Simulation summary

Within r2SCAN, a MnFe2Si3(131) slab [#65] is found to have a surface energy of 1.50 J m⁻². The (0001) surface of CsZnP [P63/mmc] was studied in r2SCAN, where its surface energy equals 0.38 J m⁻². The (0001) surface of Cr2V4N7 [P-6m2] was studied in r2SCAN, where its surface energy equals 2.80 J m⁻². Within r²SCAN+rVV10, a GaAsO3(0001) slab [#148] is found to have a surface energy of 0.13 J m⁻². Within r²SCAN+D4, a Sc3Ta2S10(001) slab [#12] is found to have a surface energy of 0.12 J m⁻². Within r²SCAN+rVV10, a Rb4CrSe4(210) slab [#137] is found to have a surface energy of 0.25 J m⁻². Within r2SCAN, the (10-12) surface of C14 HfAl2 [P63/mmc] is found to have a surface energy of 1.91 J m⁻². a Zr9O2N4(01-14) slab [#165] was studied in r2SCAN, where its surface energy equals 2.12 J m⁻². a Cs2SrF4(001) slab [#139] was studied in r²SCAN+rVV10, where its surface energy equals 0.27 J m⁻². The (110) surface of NiPtZn2 [P4/mmm] (no spin) was studied in r2SCAN, where its surface energy equals 1.78 J m⁻². an YPd5Ag4(151) slab [#65] was studied in r2SCAN, where its surface energy equals 1.22 J m⁻². an Ac6AgS4(112) slab [#139] was studied in r²SCAN+rVV10, where its surface energy equals 0.78 J m⁻².